Computed values

According to ωB97M-V/SMD//B3LYP-D4, the aqueous cleavage of the Ge-Si bond of GeH(SiH3)2-SiH3 (a cluster model of SiGe) by HF2⁻ with NH4⁺ (3 further explicit waters, etchant at 1 mol/L, its parts already together, direct path with no adduct) (remark: this method missed its lab check) has an E$_{el}$(reactant complex) − E$_{el}$(separated reactants) of -29.1 kJ mol⁻¹, an electronic energy of the transition state relative to the separated reactants, Ge-F forms, Ge-Si breaks and H transfer of 131.2 kJ mol⁻¹ and an E$_{elec}$(PC) rel. to isolated reactants of -23.5 kJ mol⁻¹.